DFT results

1. Cl on the Cu site at the (101)[010] symmetric tilt grain boundary in θ-CuAl2, areal solute density 1/0.92 nm⁻²: PBEsol (remark: not checked against measurements; a lower structure of the clean boundary exists) Rice-Wang change in work of separation per solute atom, solute left in its as-cleaved position (negative if embrittling) -2.67 eV